DFT results

PBEsol gives Pb₇S₅Se₂ [R3̄m] an energy of formation of -0.55 eV per atom.
GW (G₀W₀@PBE) predicts that AsS₃Tl₃ [R3m] (-0.8% biaxial strain in the (0001) plane) has a calculated band gap of 1.29 eV.
HSE06 predicts that Nb2V2Si3 [C2/m] has a bulk modulus of 194 GPa.
optPBE-vdW predicts that GaInSe₂ [P4/mmm] has a bulk modulus of 49 GPa.
r2SCAN+D3(BJ) gives Re₂S₄Te₂W [P3m1] a density of states within about 0.2 eV of the Fermi level of 0.396 states/eV per atom.
PBEsol gives Rh4NiCu5 [P3m1] a density of states within about 0.2 eV of the Fermi level of 1.038 states/eV per atom, a spin polarisation near the Fermi level of -13.42 % and a largest spin moment on one atom of 0.641 μB.
PBEsol gives Ni₄Ta₃ [I4/mmm] a volume of 13.5 Å³ per atom.
HSE06 gives CoNbSe₂ [P4̄m2] (+1.2% biaxial strain in the (001) plane) a net moment of 0.20 μB per atom.
r2SCAN+rVV10 gives Ge₅Te₆ [R3̄m] (-1% biaxial strain in the (0001) plane) a volume of 26.7 Å³ per atom.
evGW0@r2SCAN predicts that Li₂MoO₄ [Fd3̄m] has a calculated band gap of 6.83 eV.
LAK gives CoMg₂Sc₂ [I4/mmm] (at 8 GPa) a volume of 18.6 Å³ per atom.
PBEsol predicts that MnRh₂Ti [P4/mmm] (remark: not the ground state; doubtful) has a density of states within about 0.2 eV of the Fermi level of 0.796 states/eV per atom and a spin polarisation near the Fermi level of 7.78 %.
PET-OMat-S (machine-learned potential) gives GePt₄Se₅ [R3̄m] a shear modulus (Hill average) of 29.29 GPa, a Young's modulus (Hill average) of 80.52 GPa, an elastic constant C11 of 152.1 GPa, an elastic constant C12 of 83.08 GPa, an elastic constant C13 of 95.92 GPa and an elastic constant C33 of 114.3 GPa.
MACE-MPA-0 (machine-learned potential) gives AgAl₅Co₄ [P4/mmm] an energy of formation of -0.49 eV per atom.
PBEsol+DMFT gives ClSV [C2/m] (-1.6% uniaxial strain along [010]) a largest lasting moment of a d shell in the paramagnet of 0.686 μB, a largest instantaneous moment of a d shell of 1.893 μB and a mass enhancement of the quasiparticles of 1.871.
PBEsol predicts that BaPb₃ [R3̄m] (+1.6% biaxial strain in the (0001) plane, other dimensions held) has a density of states within about 0.4 eV of the Fermi level of 0.503 states/eV per atom, an energy relative to the unstrained cell of 3.737 meV/atom and a mean in-plane stress, positive in tension of 1.168 GPa.
AM05 predicts that Y3NiAg2 [P4/mmm] (remark: doubtful: it includes the strain energy of another functional's geometry) has an energy of formation of -0.30 eV per atom.
PBEsol predicts that D019 InTi₃ [P6₃/mmc] has a volume of 17.4 Å³ per atom.
rMS-RPBEl predicts that C₄Hf₃NV₂ [R3m] (remark: doubtful: it includes the strain energy of another functional's geometry) has an energy of formation of -0.83 eV per atom.
LDA predicts that Fe₂PdPt [Pmmm] has a net moment of 1.59 μB per atom.
PBEsol gives GeIn₂O₆Pt [R3] (+3.6% uniaxial strain along [0001]) a volume of 12.0 Å³ per atom.
LDA predicts that NbO₆Sr₂Ti [C2/m] (remark: doubtful: it includes the strain energy of another functional's geometry) has an energy of formation of -3.44 eV per atom.
MACE-MPA-0+D3(BJ) (machine-learned potential) gives Cd₃S₂Te [Cm] (P1 order) an energy of formation of -0.54 eV per atom.
LDA gives Ca₂OS [Pmma] a calculated band gap of 0.89 eV.
AM05 gives V5Ni [P63/mmc] (+3.6% shear strain between [1-100] and [0001]) a density of states within about 0.4 eV of the Fermi level of 1.196 states/eV per atom.
GLLB-SC gives PtSe₃Sn [C2/m] (remark: doubtful) a mean electron mass of 0.31 electron masses.
HSE06 gives CuF₆Zr [P1̄] a largest spin moment on one atom of 0.888 μB.
PBEsol gives Ir2Ni2Ge3Si [Pm] (+1.5% biaxial strain in the (010) plane) a volume of 14.3 Å³ per atom.
HSE06 gives Ca₂O₃Ta [Immm] (at 12 GPa) a calculated band gap of 0.00 eV.
LDA gives In₆K [Pm3̄m] an energy of formation of 0.21 eV per atom.
r2SCAN gives Co₄LuNaO₈ [F4̄3m] (remark: doubtful) a hole mass (harmonic mean over directions) of 6.067 m_e.
PBEsol gives Hg₂S₄SeZn₃ [I4̄m2] a calculated band gap of 0.31 eV.